DFT results

Ge dangling bond (backed by three Si) with N in place of the Ge near the interface of SiO2 on relaxed Si0.75Ge0.25(001), d_int = 0.6 Å (in Si0.75Ge0.25, from interface #2) by hybrid DFT (HSE06) (remark: one site in one model; shallow levels aren't counted) -> stable charge from the valence band maximum to the conduction band minimum of Si0.75Ge0.25 0.00 e